Within RPA@r2SCAN, CaHfPb2O6 (F-43m, no. 216) is found to have a formation energy of -2.20 eV per atom.
Sr2NiPt3Si4 (P-4m2, no. 115) was studied in r²SCAN, where its formation energy equals -0.88 eV per atom.